DFT results

[r²SCAN] GaSbO4 in C2/m: me* = 0.25 m_0
[r²SCAN] Ge₂MgSSe₂ in P3̄m1: me* = 0.18 m_0
[r²SCAN] moganite (silica), -1.5% uniaxial strain along [100]: me* = 0.49 m_0; vs experimental value: SiO2 (amorphous): electron mass 0.5 m_e (film, tunnelling effective mass, thermally grown thin oxide, Fowler-Nordheim tunnelling)
[TASK] C₈H₁₂S₄ in P1̄, at 0.5 GPa: me* = 2.43 m_0
[PBEsol] chalcopyrite CdSnP2 in I-42d, -2% biaxial strain in the (100) plane: me* = 0.04 m_0; vs experimental value: unstrained CdSnP2 (chalcopyrite, I-42d): electron mass 0.036 m_e (300 K)
[LDA] H₆SeSBr₂ in R3m, +1% biaxial strain in the (0001) plane, other dimensions held: me* = 0.31 m_0
[TASK] K₂NaTa₃O₉ in P3̄m1: me* = 0.44 m_0
[HISS+SOC] C6H12N2O4Sn in C2/c (remark: doubtful): me* = 8.69 m_0
[LDA] carbon dioxide in P4₂/mnm: me* = 0.84 m_0
[HSE06] Mg2GeS4 in Fd-3m: me* = 0.18 m_0
[optB88-vdW] Hf₂TiSiO₈ in P2/m (remark: doubtful): me* = 1.30 m_0
[r²SCAN] K2NiF4-type Ca2GeO4 in I4/mmm, -0.75% biaxial strain in the (100) plane: me* = 0.44 m_0
[mBJ] BeOsSi in I4mm: me* = 0.55 m_0
[PBEsol] RaSb₂O₆ in P3̄1m: me* = 0.38 m_0
[HSE06+D3(BJ)] C₁₈H₁₈Br₂N₂O₂ in P1̄, at 2 GPa (remark: doubtful): me* = 3.02 m_0
[LDA] C14H24Ge2 in C2/m (remark: doubtful): me* = 1.76 m_0